Simulation summary

Task: estimate the DFT-r2SCAN result for orthorhombic V₂FeSi (space group Ama2, orthorhombic).
Answer: formation energy -0.4 eV/atom

Q: What does DFT-PBEsol give for orthorhombic NbMnB₃ (space group Cmcm, orthorhombic) (face: (0 1 0))?
A: The γ_(010) for the most stable termination is 3.05 J/m2 and the work function of the most stable (010) termination is 4.57 eV.

Q: What does DFT-r2SCAN give for the (001) face of tetragonal TiTaN (space group P4/nmm, tetragonal) (slab: large)?
A: The Ead of H using r²SCAN is 0.31 eV, the r²SCAN adsorption energy of OH is -0.888 eV and the atomic hydrogen adsorption energy minus OH adsorption energy from the r²SCAN meta-GGA is 1.20 eV.

Q: What does r2SCAN+rVV10 give for rhombohedral ordered Mg₀.₅Cd₀.₅O (space group R3̄m, rhombohedral)?
A: The G is 80 GPa and the E-modulus is 204 GPa.

Q: What does r2SCAN+U give for triclinic V₂Si₄O₁₁ (space group P1̄, triclinic) (remark: the magnetic order is undecided)?
A: The maximum local magnetic moment is 1.46 Bohr magnetons, the spontaneous magnetization is 0.00 T and the energetic preference for ferromagnetism over the lowest-lying alternative ordering is 0.0 meV per magnetic atom.

Task: estimate the DFT-r2SCAN result for chalcopyrite AgGaS2 (space group I-42d).
Answer: ΔE for the lowest-energy site swap of two unlike atoms 1.85 eV

Task: estimate the DFT-r2SCAN result for the (001) surface of K4Nb2O7 (space group C2/m).
Answer: E_surf 0.3 J/m2

Task: estimate the DFT-HSE06 result for Mg2GeO4 (space group Pnma).
Answer: smallest HSE06 direct gap between the first and second conduction bands near the band edge (up to 5 eV) 1.52 eV

Task: estimate the DFT-r2SCAN result for Cl in an interstitial position in cubic CuGa₅O₈ (space group F4̄3m, cubic) (remark: with one O atom pushed out of its site, with the framework broken).
Answer: binding energy of an extra chlorine atom to the host lattice -3.23 eV

Q: What does RPBE give for the (110) surface of BaAg2Au3 (space group Cmcm)?
A: The hydrogen adsorption energy calculated with the RPBE functional is 0.001 eV, the CO adsorption energy (RPBE) is -0.20 eV and the RPBE adsorption energy of H relative to that of CO is 0.20 eV.

Task: estimate the r2SCAN, for its lowest face result for Hf2CAs (space group P63/mmc).
Answer: surface energy 1.52 J/m2 and work function 4.18 eV

Task: estimate the DFT-HSE06 result for tetragonal K₂HgSnTe₄ (space group I4̄2m, tetragonal).
Answer: net magnetic moment μ 0.0 μB per atom

Task: estimate the DFT-r2SCAN result for Ba3CaIr2O9 (space group P-3m1).
Answer: density ρ 7.73 g/cc, energy above the lowest-energy combination of other phases 2 meV/atom, energy of cohesion 5.40 eV/atom and D(EF) 0.16 per eV per atom

Task: estimate the r2SCAN+rVV10 result for the (131) face of orthorhombic Ni₂Ir (space group Cmcm, orthorhombic).
Answer: work function Φ 5.3 eV

Task: estimate the DFT-r2SCAN result for monoclinic Ta₂NbS₆ (space group C2/m, monoclinic) (remark: the magnetic order is undecided).
Answer: net magnetic moment μ 0.0 μB per atom

Q: What does r2SCAN+rVV10 give for the (011) face of monoclinic Cs₃P₂ (space group C2/c, monoclinic)?
A: The E_surf is 0.3 J/m2.